Simulation summary

r2SCAN gives v$_\text{Ti}^{×}$ (site 2 of 2) in Ti$_{3}$NbPt$_{12}$ (P4/mmm) (32-atom supercell, elemental reference states) a formation enthalpy of 2.49 eV.
LDA predicts that v$_\text{Ge}^{×}$ in alpha-cristobalite germanium(IV) oxide (P4$_{1}$2$_{1}$2) (24 atoms/cell) has a theoretical electronic gap between occupied and empty levels of 1.082 eV.
PBEsol gives Ba$_{2}$Sr$_{3}$Pd (Immm) a Debye temperature Θ$_{D}$ from the average sound velocity of 140.5 K.
r2SCAN gives a Fe$_{6}$CoPt$_{2}$Ni(110) slab (P4mm) (thickness t = 3.8 Å) a workfunction of 4.80 eV.
PBEsol predicts that BaSr$_{5}$N$_{3}$H$_{3}$ (P31m) has a static relative permittivity of 16.6.
LDA predicts that a film with its surfaces parallel to the (11-20) planes of Ru$_{2}$Co$_{2}$NiAl$_{5}$ (thickness ≈ 8 Å, indices referred to the ordered cell, Ga substituted for the outermost Al) has a DOS near E$_{F}$ (about ±0.2 eV) of 0.686 states/eV per atom.
r2SCAN predicts that a ZrVAg(100) slab (P4/nmm) (thickness t = 10.7 Å) has a γ$_{surf}$ of 1.85 J/m2.
rMS-RPBEl predicts that a neutral Zn interstitial in Zn6SSe2Te3 (Cm) (24-atom cell, from the pure elements) (remark: doubtful: it includes the strain energy of another functional's geometry) has a formation enthalpy of 2.12 eV.
HSE06 gives a (110) film of Ta4Rh (about 10 Å thick ({310} on the underlying cubic axes), with Ti for the outermost Ta) a DOS near E$_{F}$ (about ±0.2 eV) of 0.752 states/eV per atom.
r2SCAN gives Y$_\text{Na}^{×}$ (site 2 of 2) in Na$_{2}$YTlBr$_{6}$ (R3) (40 atoms/cell) a theoretical width of the largest electronic gap close to E$_{F}$ of 3.920 eV and a theoretical electronic gap between occupied and empty levels of 0.313 eV.
r2SCAN gives v$_\text{C}^{×}$ in Mn$_{2}$AuC (P6$_{3}$/mmc) (32-atom supercell, elemental reference states) a formation enthalpy of 0.73 eV.
HSE06 predicts that Mg$_{2}$Cd$_{2}$Hg$_{4}$Te$_{3}$Se$_{5}$ (I4mm) (remark: doubtful: it includes the strain energy of another functional's geometry) has a ΔH$_{f}$ of -0.41 eV per atom.
PET-OMat-S (machine-learned potential) predicts that CoRhNi$_{2}$Cu$_{3}$ (P2$_{1}$/m) has a ΔH$_{f}$ of 0.04 eV per atom.
r²SCAN+rVV10 gives La2Ni2Ga (C2/c) a DOS near E$_{F}$ (about ±0.2 eV) of 0.663 states/eV per atom.
PBEsol gives La$_{4}$Ir$_{4}$ZnPd$_{3}$ (P2/m) a longitudinal sound velocity v$_{l}$ (polycrystalline) of 4.095 km/s, a polycrystalline transverse sound velocity of 1.933 km/s and a Debye temperature Θ$_{D}$ from the average sound velocity of 243.9 K.
rVV10 gives a 2D sheet of V$_{2}$MoSe$_{6}$ (C2/m) (1-layer) a workfunction of 5.31 eV.
PBEsol+DMFT predicts that a Ti$_{4}$Co(100) slab (I4/m) (thickness t = 3.5 Å) has a maximum long-time d-shell magnetic moment in the paramagnetic phase of 0.239 Bohr magnetons, a max. instantaneous d moment of 1.710 Bohr magnetons and a quasiparticle mass enhancement 1/Z of 1.310.
DD-PBE0 predicts that Se$_\text{O}$ (4-fold site) in bridgmanite (magnesium metasilicate) (Pnma) (1 out of 24) has a theoretical width of the largest electronic gap close to E$_{F}$ of 6.801 eV and a theoretical electronic gap between occupied and empty levels of 6.801 eV. When undoped MgSiO3 (enstatite, Pbca) is measured, the band gap is 8.8 eV (300 K, normal-incidence specular reflectance).
PBEsol+DMFT gives Cr substituting for Au in Au (Im-3m) (6.25% Cr) a maximum long-time d-shell magnetic moment in the paramagnetic phase of 4.411 Bohr magnetons and a max. instantaneous d moment of 4.483 Bohr magnetons.
r²SCAN+D3(BJ) gives v$_\text{In}^{×}$ (next to 1 Ga, 1 S and 2 Se) in In$_{3}$GaSe$_{2}$S$_{2}$ (Cm) (24 atoms/cell) a total spin magnetic moment of the cell of 1 Bohr magnetons and a largest local magnetic moment (spin contribution) of 0.170 Bohr magnetons.
OFR2 predicts that a film with its surfaces parallel to the (10-10) planes of Ca$_{2}$MgIn$_{6}$ (thickness ≈ 11 Å, indices referred to the ordered cell, Al substituted for the outermost In) has a workfunction of 3.43 eV.
PBEsol gives v$_\text{Sc}^{×}$ (11-fold site) in Sc$_{6}$WSb$_{2}$ (P31m) (27 atoms/cell) a theoretical electronic gap between occupied and empty levels of 0.000 eV.
HSE06 gives caesium tetrachloroaluminate (Pnma) a theoretical lowest direct bandgap of 6.832 eV.
PET-OMat-S (machine-learned potential) gives v$_\text{As}^{×}$ (site 1 of 3) in In$_{4}$Al$_{2}$P$_{3}$As$_{3}$ (Pmm2) (24-atom supercell, elemental reference states) a formation enthalpy of 2.74 eV.